formula & space group & case & theory & result \\
\hline
Nb$_{16}$Co$_{16}$AlGe$_{12}$Si$_{3}$ & I$\bar{4}$3m, cubic & (211) facet, non-spin-polarized & r2SCAN & surface energy σ 2.72 J/m2 \\
Sc$_{2}$HfC$_{2}$ & P$\bar{3}$m1, trigonal & - & r2SCAN & incompressibility 110 GPa \\
NiAu$_{3}$ & P4/mmm, tetragonal & - & r2SCAN & E$_{f}$ 0.05 eV/atom \\
ZnBe$_{4}$Se$_{5}$ & P2$_{1}$, monoclinic & - & DD-r2SCANH with spin-orbit coupling & difference between the lowest direct and fundamental band gaps (E$_{dir}$ − E$_{g}$) in DD-r2SCANH 0.35 eV \\
Mo$_{2}$PtN & P6$_{3}$/mmc, hexagonal & (10$\bar{1}$1) facet & r2SCAN & WF 4.62 eV \\
MgSnI$_{4}$ & P2$_{1}$/m, monoclinic & neutral Sn vacancy defect (VSn), Sn-rich limit & r2SCAN & E$_{form}$ 1.96 eV \\
Cs$_{2}$Rb$_{3}$Sr$_{2}$Ta$_{2}$O$_{8}$F$_{3}$ & P$\bar{1}$, triclinic & - & r2SCAN & volumetric mass density 4.24 g/cm³; energy relative to competing phases 30 meV per atom; crystal binding energy relative to isolated atoms 5.35 eV/atom \\
Ni$_{5}$Si & Cmmm, orthorhombic & - & r2SCAN & net magnetization 0.31 μB/atom \\
AgW2Se2S2I & Pc & - & r2SCAN+rVV10 & volume per atom 23.2 A^3/atom \\
ThPt$_{3}$Be$_{2}$ & P6/mmm, hexagonal & neutral Pt vacancy defect (VPt) & PBEsol & change in total cell magnetization due to one vacancy 0.00 μ_B \\
LiGaZrSn$_{2}$Ta$_{2}$O$_{13}$ & C222$_{1}$, orthorhombic & - & HSE06 & computed bandgap 4.89 eV \\
Ba$_{2}$Sc$_{8}$Pd$_{7}$Sb$_{8}$S$_{2}$ & P$\bar{4}$m2, tetragonal & - & r2SCAN & E$_{surf}$ for the lowest-energy termination of the most easily formed face 0.27 J/m2 \\